monoclinic Sn2MoTe6 (C2/m, no. 12) by rev-vdW-DF2 → mean distance between the tellurium site and the 3 closest atoms 2.938 Å
monoclinic MoWTe4 (Cc, no. 9) by rev-vdW-DF2 → mean distance between the tellurium site and the 3 closest atoms 2.734 Å
monoclinic WPtTe4 (P2/m, no. 10) by rev-vdW-DF2 → mean distance between the tellurium site and the 3 closest atoms 2.732 Å